Calculated properties

- Pd4Au3Ge (I4/mmm): r2SCAN meta-GGA D(E_F) 0.41 per eV per atom